Crystal & Space group & Case & Method & Remark & Result & measured \\
\hline
MoSe2 & - & sheet, +1.2% uniaxial strain in its plane, at right angles to a shortest lattice vector & PBEsol & - & conduction-band effective mass 0.53 m_0 & - \\
WTi$_3$Se$_5$TeS$_2$ & P3m1 & shear strain of +4.5% between the [1$\bar{1}$00] and [0001] directions & LDA & doubtful: it includes the strain energy of another functional's geometry & strain energy E$_s$ -0.054 meV/atom & - \\
HfSnO4 & Cmmm & - & LAK & - & V/N 12.4 Å³ per atom & - \\
hexagonal lanthanum sesquioxide & P$\bar{3}$m1 & uniaxial strain ∥ [1$\bar{1}$00]: +0.75% & PBEsol & - & lowest zone-centre optic mode frequency (negative when imaginary) 103.7 cm^-1 & - \\
CsRbBi$_2$F$_8$ & P2/m & -1% (010) biaxial strain & PBEsol & - & V/N 18.7 Å³ per atom & - \\
tetragonal strontium hafnium oxide & - & - & MACE-MPA-0 (machine-learned potential) & - & V/N 13.9 Å³ per atom & - \\
Sr$_2$Cu$_3$InO$_7$ & Pmmm & 8 GPa & PBEsol+D3(BJ)+U & - & electronic DOS in a window of about ±0.4 eV centered on the Fermi energy 0.237 states/eV per atom & - \\
rhombohedral BiFeO3 & R3c & +3% biaxial strain in the (0001) plane, other dimensions held & PBE & doubtful & computed bandgap 1.06 eV & - \\
Al3AsSb2 & P3m1 & - & PBEsol & - & second-order elastic constant C$_{13}$ 31.95 GPa; second-order elastic constant C$_{33}$ 113.8 GPa; second-order elastic constant C$_{44}$ 27.51 GPa; Voigt-Reuss-Hill Poisson ratio ν$_{VRH}$ 0.273; empirical Vickers hardness estimate 4.706 GPa; polycrystalline longitudinal sound velocity 4.947 km s⁻¹ & - \\
ZrSi3C2Ge2 & P3m1 & - & SevenNet-l3i5 (machine-learned potential) & doubtful: it includes the strain energy of another functional's geometry & ΔH$_f$ 0.05 eV/atom & - \\
Ba$_2$HfCrO$_6$ & P4/mmm & - & LDA & doubtful: it includes the strain energy of another functional's geometry & ΔH$_f$ -3.15 eV/atom & - \\
WSiC$_2$ & P3m1 & - & PET-MAD-S 1.6 (machine-learned potential) & - & bulk modulus K 238 GPa & - \\
Hf$_2$GeSiO$_8$ & I$\bar{4}$ & - & HSE06@PBE & - & computed bandgap 6.59 eV & - \\
Nb$_4$AlN$_3$ & P6$_3$/mmc & - & PBEsol & - & V/N 12.2 Å³ per atom & - \\
CeTi$_2$Ge$_2$Sb & P4mm & - & MACE-MPA-0 (machine-learned potential) & - & V/N 21.4 Å³ per atom & - \\
BaPbF$_4$ & P4/nmm & - & PBE+D3(BJ) & - & V/N 17.8 Å³ per atom & - \\
Mo2SSe3 & P3m1 & - & HSE06@PBE & - & computed bandgap 1.25 eV & - \\
CsLiNb$_2$O$_6$ & R32 & - & PBEsol & - & V/N 13.0 Å³ per atom & - \\
BeGeBi$_2$ & R3m & - & MACE-MPA-0 (machine-learned potential) & - & ΔH$_f$ 0.28 eV/atom & - \\
Ti$_3$Ta$_3$Ru$_4$Cu$_2$ & P$\bar{3}$m1 & -1.2% (0001) biaxial strain & r2SCAN+rVV10 & doubtful: the average over energy may be far from the value at the Fermi level itself, and can even change the other way & electronic DOS in a window of about ±0.4 eV centered on the Fermi energy 0.496 states/eV per atom & - \\
Sc$_2$AlN$_3$ & P$\bar{3}$m1 & uniaxial strain ∥ [11$\bar{2}$0]: +1% & rVV10 & - & computed E$_g$^dir 1.372 eV & - \\
NiMn & Amm2 & 15 GPa & PBE & - & computed bandgap 0.00 eV & NiMn (L1_0, P4/mmm) at ambient pressure: band gap = 0 eV (a metal, no gap) \\
Rb$_2$Mg$_2$SbBi & P4mm & uniaxial strain ∥ [001]: -1% & PBE & - & computed bandgap 0.70 eV & - \\
InScO3 & P3m1 & +1.2% biaxial strain in the (11-20) plane & GLLB-SC & doubtful & directionally averaged hole effective mass (harmonic mean) 1.488 m_0 & - \\